{"compound": "bare NiAl(110)", "system": "F atom (bonded to C; one of 2 alike) of intact adsorbed CF2, coverage 1.08 per nm²", "method": "PBEsol ΔSCF on r2SCAN+rVV10 geometries", "remark": "its lab check passed, but had no case like this; at best metastable, as a reacted form is lower", "EB(F 1s) (EF = 0, calibrated to one experimental line) [eV]": 686.84}
{"compound": "tetragonal (P42/nmc) HfO2 with Gd on 6.25% of the cation sites and Ta on 6.25% of the cation sites", "system": "stress-free, one quasi-random Hf28Gd2Ta2O64 cell", "method": "r2SCAN+rVV10", "remark": "the tetragonal cell is distorted, and is tetragonal only on average", "Bader charge of Gd (average) [e]": 2.22, "Bader charge of Hf (average) [e]": 2.74, "Bader charge of Ta (average) [e]": 3.02, "Bader charge of O (average) [e]": -1.36}
{"compound": "the reaction Al(CH3CH(CH2)CH3)2(CH3CH(CH3)O)* → Al(CH3CH(CH2)CH3)(CH3CH(CH3)O)* + CH3CH(CH2)CH3* on Al-terminated γ-TiAl(110)", "method": "rev-vdW-DF2", "TS Al···C distance (bond cleavage) [Å]": 2.50, "abs(ν_imag) at the TS, rigid slab [cm-1]": 87, "net charge on the adsorbate at the saddle point (Bader partitioning) [e]": -1.14, "change in forward activation energy on including zero-point energy [eV]": -0.01}
{"compound": "bare RuAl(110) surface", "system": "surface Ru atom (bonded to 6 Al and 4 Ru, and to S of the adsorbate; 0.2 Å above the adsorbate-free surface's top heavy atom; one of 2 alike) beside reacted SF4 (split into FS (on Ru), F (on Al) and 2 × F (on Al and Ru)), surface coverage 1.00 nm⁻²", "method": "PBEsol ΔSCF on r2SCAN+rVV10 geometries", "remark": "its lab check passed, but had no case like this; other products may be lower", "Ru 3d5/2 binding energy shift relative to the substrate peak [eV]": 0.39}
{"compound": "isolated neutral Hf–W atom pair", "system": "lowest potential curve found, separated-atom asymptote set to zero", "method": "scalar-relativistic PBE0", "remark": "not checked against measurements; lacks spin-orbit coupling, which matters here", "potential energy of interaction with the atoms 1.1 Å apart [eV]": 152.7, "potential energy of interaction with the atoms 1.2 Å apart [eV]": 91.71, "potential energy of interaction with the atoms 1.3 Å apart [eV]": 54.64, "potential energy of interaction with the atoms 1.4 Å apart [eV]": 31.88, "potential energy of interaction with the atoms 1.5 Å apart [eV]": 18.00, "potential energy of interaction with the atoms 1.6 Å apart [eV]": 9.596}
{"compound": "aqueous Si-Ge scission with HF₂⁻ as the etching species (Si(GeH₃)₂F-GeH₃ cluster for SiGe)", "system": "1 M etchant, 3 more waters treated explicitly, associative channel", "method": "B3LYP-D4/C-PCM", "remark": "this method missed its lab check; rough, as its top isn't a saddle; ωB97M-V's barriers for Ge and SiGe are far above those from measured etch rates", "free-energy increase ΔG at 25 °C between the two states identified by ωB97M-V as setting the barrier [kJ/mol]": 84.9}
{"compound": "interstitial H at the Al₃Sc(111)/O-terminated α-quartz SiO₂(0001) interface", "system": "one solute per 0.87 nm² of interface, lattice-matched at 3:4 surface cells with a 30° twist, mismatch strain of 1.7% and 1.7% taken up by SiO₂", "method": "DFT (r2SCAN)", "remark": "not checked against measurements; an idealized interface, with no sites tried inside the SiO2; the partner has distorted; a lower structure may exist", "E_seg,min (bulk interstitial reference in Al₃Sc, negative = bound) [eV]": -1.41}
{"compound": "gas-phase dissociative electron attachment e⁻ + SiMeBr2 → SiBr2⁻ + CH3", "method": "PBE0-D3(BJ)//ωB97X-D3(BJ)", "remark": "not checked against measurements", "reaction threshold energy from thermochemistry at 0 K [eV]": 0.63}
{"compound": "the reaction SiH2OC(CH3)(CHC(CH3)(O))* → acac* + SiH2* on Sc/Si-terminated ScSi(010) (axes c < a < b)", "system": "acac: acetylacetonate", "method": "harmonic transition-state theory on optB88-vdW//rev-vdW-DF2", "remark": "the same calculation in rev-vdW-DF2 missed its lab check on barriers; the program warned about an electronic state", "log10 of the forward rate constant in s⁻¹ at 200 °C": 9.1, "log10 of the forward rate constant in s⁻¹ at 300 °C": 9.8, "log10 of the forward rate constant in s⁻¹ at 400 °C": 10.3, "lg(k_rev/s⁻¹) at 300 °C, site-normalised, unit coverages": 5.3}
{"compound": "antiperovskite Ti3InC", "space_group": "Pm-3m", "system": "r2SCAN structure", "method": "r2SCAN + SOC", "ballistic-limit conductance per cross-sectional area, current crossing the (001) plane [×10¹⁵ S/m²]": 0.467, "ballistic-limit conductance per cross-sectional area, current crossing the (110) plane [×10¹⁵ S/m²]": 0.441, "ballistic-limit conductance per cross-sectional area, current crossing the (111) plane [×10¹⁵ S/m²]": 0.439}
{"compound": "gaseous Ir(hfac)(CO)2", "system": "name: dicarbonyl(hexafluoroacetylacetonato)iridium", "method": "ωB97X-D3(BJ)", "stockholder (Hirshfeld) charge on Ir [e]": 0.10, "Hirshfeld charge on the hexafluoroacetylacetonato ligand [e]": -0.19, "Hirshfeld fragment charge of each CO ligand [e]": 0.04}
{"compound": "polar orthorhombic (Pca21) ZrO₂ with Sr on 3.12% of the cation sites and compensating vacancies on 1.56% of the O sites", "system": "εxx = εyy = -1% referred to the polar phase's (001) plane, this phase's own lowest-energy orientation, one SQS realization, Zr₃₁SrO₆₃", "method": "r2SCAN+rVV10", "remark": "not checked against measurements", "shortest axis of the pseudocubic unit cell [Å]": 5.015, "intermediate pseudocubic lattice constant [Å]": 5.140, "length of the longest pseudocubic cell edge [Å]": 5.229}
{"compound": "gas-phase reaction SeH(OEt) → SeH(OH) + C2H4", "method": "transition-state theory on r2SCAN-D4//PBE0-D3(BJ)", "remark": "not checked against measurements", "base-10 logarithm of the high-pressure limiting rate constant (in s⁻¹) at 200 °C": -10.5, "base-10 logarithm of the high-pressure limiting rate constant (in s⁻¹) at 300 °C": -6.3, "base-10 logarithm of the high-pressure limiting rate constant (in s⁻¹) at 400 °C": -3.3}
{"compound": "anatase-based superlattice with TiO₂ and ZrO₂ layers parallel to the (100) plane", "system": "1 and 1 cation planes in turn, stress-free, space group P21/m, the ideal anatase cell's axes", "method": "r2SCAN+rVV10", "remark": "not checked against measurements; from finite fields, so perhaps 2-3% low", "high-frequency dielectric constant along a": 4.84, "electronic dielectric constant ε∞ along b": 4.97, "electronic (ion-clamped) permittivity along c": 4.68}
{"compound": "COOH* → CO₂* + H* on Rh(211)", "method": "RPBE//rev-vdW-DF2", "Ea from the adsorbed reactant [eV]": 1.06}
{"compound": "polar orthorhombic (Pca21) Hf0.5Zr0.5O2 with Cd on 3.12% of the cation sites and compensating vacancies on 1.56% of the O sites", "system": "stress-free, one quasi-random Zr16Hf15CdO63 cell, uniform polarization reversal with the polar and spacer layers swapping roles", "method": "DFT (PBEsol)", "remark": "the same calculation in r2SCAN+rVV10 missed its lab check; another path to the same state is lower; real films switch at far lower fields", "intrinsic coercive field from the maximum slope of the switching path, forward [MV/cm]": 17.1, "ideal coercive field from the steepest point of the switching energy profile, backward [MV/cm]": 14.4}